crystal & system & method & remark & result \\
\hline
porous organosilicate glass (SiCOH) with a CH3:Si ratio of 2:3 (Si$_{27}$C$_{18}$O$_{45}$H$_{54}$ model) & reaction Si-O + HBr → Si-Br + H-O of one molecule with one Si-O bond, in the activated complex formed at one typical bond 1.62 Å long, with 3 O and 1 C around the attacked silicon and 2 Si around the outgoing oxygen at 141° to the bond & r2SCAN+rVV10 & the glass is a bond-switching model & Si–O distance (attacked atom to leaving atom) 1.93 angstrom; separation between the Si under attack and the incoming molecule's Br 2.55 angstrom; distance between the Br of the molecule and the transferred H 2.07 angstrom; distance d(O–H) between the leaving and transferred atoms 0.99 angstrom \\
amorphous SiO2 & reaction Si-O + HCl → Si-Cl + H-O of one molecule with one Si-O bond, at one 1.63 Å bond picked for a low transition state, with the attacked Si bonded to 4 O, and the leaving O to 2 Si at an angle of 122° to the bond, in the product & r2SCAN+rVV10 & a learned potential made the glass & Si–O distance (attacked atom to leaving atom) 3.28 angstrom; separation between the Si under attack and the incoming molecule's Cl 2.05 angstrom; distance between the Cl of the molecule and the transferred H 2.52 angstrom; distance d(O–H) between the leaving and transferred atoms 0.96 angstrom \\